Computed values

Within r2SCAN on HSE06 geometries, Zn on Zr's site in monoclinic ZrO2 (P21/c) (charge -1, spin 1/2, about C1 symmetry, nucleus: Zr with 7 O at 2.02 to 2.33 Å, 4.67 Å from the atom with the most spin) (remark: this charge is never the stable one) is found to have a CQ(⁹¹Zr) of -24.2 MHz and a spin density integrated over the atom's Voronoi cell of 0.003 electrons.